compound; symmetry; case; theory; result
FeMnSi; P6_3/mmc, #194; with the lattice vectors of MnFeGe; DFT-PBE; net magnetic moment 0.90 μB per atom
Hg3Te2S; I4/mmm; at 3 GPa; DFT-PBEsol; volume 24.0 Å³ per atom
AlGa2In2N5; C222_1, #20; -; AM05; mean electron effective mass 0.11 electron masses
PbGa2O4; Cc; -1.5% biaxial strain in the (001) plane; PBE0@PBE; theoretical band gap 5.49 eV